{"compound": "O vacancy in the vicinity of the a-HfO₂/a-La₂O₃ interface", "system": "3.5 Å from interface 1 in a-La₂O₃, coordinated by 4 La", "method": "HSE", "remark": "one site in one model; a metastable level; the glass itself may hold the carrier; the defect moves or rebonds away from this site; includes a wider rearrangement of the stack; not converged with the cell's size; a lower structure may be missing; this method missed its lab check; includes rebonding", "vertical level above valence band of amorphous La2O3 (charge +1 to +2) [eV]": 2.91, "mass-weighted displacement ΔQ between the charge states (+2/+1) [amu^½ Å]": 16.9}